| crystal | symmetry | functional | result |
|---|---|---|---|
| ZnGaAsO | Pca21 | AK13 | hole mass (harmonic mean over directions) 1.492 m_e |
| Ba3FeNb2O9 | P-3m1 | vdW-DF | net magnetic moment 0.3 μB per atom |